Simulation summary

bare Ru(0001), surface Ru atom (bonded to 9 Ru, and to Ga and Cl of the adsorbate; 0.1 Å above the adsorbate-free surface's top heavy atom; one of 3 alike) beside intact adsorbed GaCl3, coverage 0.99 per nm² by r2SCAN+rVV10 (remark: at best metastable, as a reacted form is lower) → shortest Ru–Ru bond length 2.60 angstrom, largest bond length d(Ru–Ru) 2.90 angstrom, surface–adsorbate Ru–Ga bond length 2.55 angstrom, surface–adsorbate Ru–Cl bond length 2.63 angstrom